crystal; space group; method; band gap E_g including spin-orbit coupling (r2SCAN) [eV]
C13H12AlCl3N2; P-1; r2SCAN + spin-orbit coupling; 3.26
YAg3Sc2Se6 (yttrium silver scandium selenide); C2/m; r2SCAN + spin-orbit coupling; 1.37